DFT results

Task: estimate the r2SCAN+rVV10 result for SrMn2F6 (space group No. 12) (remark: not the ground state; doubtful: it includes the strain energy of another functional's geometry).
Answer: E_f -3.3 eV/atom

Q: What does PBEsol+D3(BJ) give for MgBeSe2(11-20) (space group No. 156) (11.6 Å slab)?
A: The valence band maximum below the vacuum level is 5.8 eV.

Task: estimate the PBEsol result for a neutral Cu vacancy (next to 10 Cu and 2 Ni) in CoNi2Cu5 (space group Pm) (32-atom cell, from the pure elements).
Answer: E_f 1.4 eV

Q: What does r²SCAN give for SrZrPdTe3(010) (space group No. 11) (4.1 Å slab)?
A: The nearest-neighbor distance averaged over all atoms is 2.769 angstrom, the film thickness (nucleus to nucleus) is 3.958 angstrom and the shortest interatomic distance is 2.657 angstrom.

Q: What does PET-MAD-S 1.6+D3(BJ) (machine-learned potential) give for SrTiF6 (space group No. 166)?
A: The G_Hill is 25.45 GPa, the Hill-averaged Young's modulus is 67.94 GPa, the single-crystal elastic constant C11 is 106.5 GPa, the single-crystal elastic constant C12 is 64.71 GPa, the single-crystal elastic constant C13 is 33.76 GPa and the single-crystal elastic constant C33 is 139.2 GPa.

Q: What does rev-vdW-DF2 give for Ga substituting for Al (12-fold site) in Co5Al6 (space group C2/m) (1 in 18) (remark: doubtful: it includes the strain energy of another functional's geometry)?
A: The energy of substitution is 0.4 eV.

Task: estimate the PET-OMat-S (machine-learned potential) result for neutral Ge on the Te site (GeTe) in a sheet of GeRhTe3 (30-atom supercell, referenced to the pure elements).
Answer: E_f 0.7 eV

Task: estimate the LDA result for a neutral N monovacancy (VN) in ScTiSnN (space group No. 186) (32-atom supercell, referenced to the pure elements) (remark: doubtful: it includes the strain energy of another functional's geometry).
Answer: E_f 5.3 eV